{"formula": "pristine Cu(111)", "case": "C atom (bonded to 3 C, and to Cu of the surface) of intact adsorbed benzaldehyde, coverage 1.14 per nm²", "xc": "r2SCAN+rVV10", "min. C-C bond distance [angstrom]": 1.43, "maximum C–C bond length [angstrom]": 1.44, "bond length between adsorbate C and surface Cu [angstrom]": 2.17, "vertical position with respect to the top non-H surface atom prior to adsorption [angstrom]": 2.2}
{"formula": "amorphous SiO2 surface bearing 4.1 OH groups per nm²", "case": "reaction O-H* + Mo(C6H6)2 → O-Mo(C6H6)(C6H6·H)* at a full inhibitor layer of acetic acid (bound by AcOH + OH* → C2H3O2* + H2O; 3.4 per nm²), less one molecule per cell,, 1.45 nm² cell", "xc": "rev-vdW-DF2//r2SCAN+rVV10", "remark": "not checked against measurements; an unconfirmed saddle; one patch of a glass that a learned potential made; the slab has a lower form", "activation barrier from the adsorbed state [eV]": 1.70}
{"formula": "freestanding polar orthorhombic (Pmn2_1) HfO2 (010) slab with 5 cation layers", "case": "indexed on a 3.4 × 5.1 × 3.8 Å cell, bare", "xc": "r2SCAN+rVV10", "remark": "not checked against measurements", "surface energy σ (mean of both faces) [J/m^2]": 1.88, "energy difference E − E_m (m: bulk monoclinic P21/c phase) [meV per cation]": 715.7, "bulk energy of the parent phase with respect to monoclinic P21/c bulk [meV per cation]": 109.9, "vacuum-level difference ΔE_vac between the two sides (absolute value) [eV]": 0.66}
{"formula": "gas-phase dissociative ionization e⁻ + BMe2(CH2tBu) → BMe2⁺ + CH2tBu + 2 e⁻", "xc": "B2GP-PLYP-D3(BJ)//ωB97X-D3(BJ)", "remark": "not checked against measurements", "thermochemical threshold at 0 K [eV]": 10.15}
{"formula": "rutile SnO2", "sg": "P42/mnm", "case": "V on Sn's site, charge +1, no free-carrier scattering, 1e20 defects/cm³, 300 K, relaxation-time approximation", "xc": "HSE06 (partly with r2SCAN force constants) + T-matrix and Boltzmann transport", "remark": "the same calculation in r2SCAN missed its lab check on dopants that give free carriers; the defect's scattering is probably a little low; the change in the bonds probably reaches beyond the atoms calculated; rough, as an atom is too loosely held to be harmonic", "ν at 50% cumulative κ_L [THz]": 2.7, "mean free path below which phonons carry 50% of the heat [nm]": 84}
{"formula": "amorphous InGaZnO4", "case": "O atom (bonded to 1 In, 1 Ga and 2 Zn; to 1 Ga and 2 Zn without the defect; 2.89 Å from the defect) at interstitial H (charge -1; as H on metal; nearest metals Zn at 1.7 Å, Ga at 1.8 Å, Zn at 2.7 Å, Ga at 2.9 Å and Zn at 3.0 Å)", "xc": "LAK on r2SCAN geometries", "remark": "such values missed their lab check; a learned potential made the glass; usually not the lowest form at this charge", "¹⁷O NMR quadrupolar coupling parameter C_Q [MHz]": 1.96}
{"formula": "bare (001) surface of C54-TiSi2", "case": "surface Si atom (bonded to Si and 4 Ti, and to O and Mo of the adsorbate; 0.1 Å below the adsorbate-free surface's top heavy atom) beside intact adsorbed MoO2Cl2, coverage 0.64 per nm²", "xc": "RPBE ΔSCF on r2SCAN+rVV10 geometries", "remark": "its lab check passed, but had no case like this; the thin slab distorts; the surface is metastable, as it has a lower form; partly dissociated, with a bond stretched by over 18%; at best metastable, as a reacted form is lower", "Si 2p3/2 binding energy (referenced to the Fermi level, calibrated to one measured line) [eV]": 99.59, "Si 2p3/2 binding energy shift relative to the substrate peak [eV]": 0.51}
{"formula": "non-crystalline SiCN hydrogenated to 39 at.% H (cell formula Si36N22C28H54)", "case": "reaction Si-H + NH3 → Si-NH2 + H2 of one molecule with one Si-H bond, at one 1.49 Å bond picked for a low product, with the attacked Si bonded to 1 H, 2 N and 1 C, and the leaving H to 1 Si", "xc": "PBE0-D3(BJ) on r2SCAN+rVV10 geometries", "remark": "not checked against measurements; the glass is a bond-switching model", "pre-reactive complex energy relative to the separated reactants (free molecule and empty glass) [eV]": -0.30}
{"formula": "the reaction Al(CH3CH(CH2)CH3)(CH3)* → Al(CH3)* + CH3CH(CH2)CH3* on Al-terminated γ-TiAl(110)", "xc": "harmonic transition-state theory on optB88-vdW//rev-vdW-DF2", "remark": "the same calculation in rev-vdW-DF2 missed its lab check on barriers; no saddle, as the path falls straight to the products", "log10 k_fwd (s⁻¹) at 200 °C": 12.4, "log10 k_fwd (s⁻¹) at 300 °C": 12.5, "log10 k_fwd (s⁻¹) at 400 °C": 12.5, "log10 k_b (s⁻¹ per site, unit coverages) at 300 °C": 10.5}
{"formula": "dissociation of adsorbed H2 into 2 H adatoms on Ru(10-15) at a Cp coverage of 2.4 nm⁻²", "case": "1.69 nm² cell", "xc": "r2SCAN+rVV10//rev-vdW-DF2", "remark": "the same calculation in rev-vdW-DF2 missed its lab check on clean surfaces' barriers; the search may have missed a lower arrangement of the layer; the clean surface's cell may differ in width; the top lies below the separated reactants or products", "change in transition-state energy from the clean surface, with both energies relative to the gas [eV]": -0.01}
{"formula": "adlayer of NH on the Si termination of CoSi2(111)", "case": "1.12 nm² cell", "xc": "rev-vdW-DF2", "remark": "not checked against measurements", "average formation energy per adsorbate at a coverage of 0.9 nm⁻², relative to gas-phase NH3 and H2 [eV]": 0.29}
{"formula": "Al3Ni5", "sg": "Cmmm", "case": "Ni self-interstitial, Ni-Ni dumbbell on Ni's site, oriented about ⟨001⟩, with the a axis shorter than b", "xc": "r²SCAN", "Ω_rel (supercell size: 128 sites) [Å³]": 18.8}
{"formula": "wurtzite GaN", "sg": "P63mc", "case": "Ag on Ga's site, net spin 1 μB at charge -1 and 0 μB at charge -2, in a metastable form at charge -1", "xc": "HSE06", "remark": "the carrier changes its orbital on the way; such barriers missed their lab check, and real ones can be far lower", "classical barrier for electron capture at charge state -1 (configuration-coordinate diagram) [eV]": 0.39, "Marcus barrier for conduction-band electron capture by the -1 charge state [eV]": 0.45, "Marcus barrier for hole capture in charge state -2 [eV]": 1.08}
{"formula": "gas-phase reaction AlMe2(CH2SiMe3) → AlMe2 + CH2SiMe3", "xc": "a collision-limit estimate on CCSD(T)//PBE0-D3(BJ)", "remark": "not checked against measurements", "upper-limit estimate of log10(k_∞ / s⁻¹) at T = 200 °C": -19.1, "upper-limit estimate of log10(k_∞ / s⁻¹) at T = 300 °C": -12.3, "upper-limit estimate of log10(k_∞ / s⁻¹) at T = 400 °C": -7.5}
{"formula": "Ta–N bond scission in TaO(OH)2-NHTaO(OH)2 (oxidized Ta nitride surface cluster) by aqueous HF in the presence of H3O⁺", "case": "3 further explicit waters, etchant at 1 mol/L, its parts already together, a path on which the metal first binds the new group", "xc": "ωB97M-V/SMD//B3LYP-D4", "remark": "this method missed its lab check; the metal has fewer neighbors than in many solids, so may react far more easily than its film; the metal may hold too few waters; ωB97M-V's barriers on metals are below measured ones; forms with a further bridge, which can be much lower, were left out", "Gibbs free energy of activation ΔG‡ at 25 °C for the greatest climb from the reactants or any previously reached minimum [kJ/mol]": 54.6, "log10 of the Eyring rate constant per bond (s⁻¹) at 25 °C and 1 M preassociated etchant": 3.2}
{"formula": "the gas-phase ligand exchange NiCl2 + AlH3 → NiHCl + AlH2Cl", "xc": "ωB97M-V//ωB97X-D3(BJ)", "remark": "not checked against measurements", "enthalpy of reaction at 298 K [kJ/mol]": -21.5, "Gibbs free energy change for the reaction at 100 °C and 1 bar [kJ/mol]": -33.0, "Gibbs free energy change for the reaction at 200 °C and 1 bar [kJ/mol]": -36.7, "Gibbs free energy change for the reaction at 300 °C and 1 bar [kJ/mol]": -40.4, "Gibbs free energy change for the reaction at 400 °C and 1 bar [kJ/mol]": -44.2}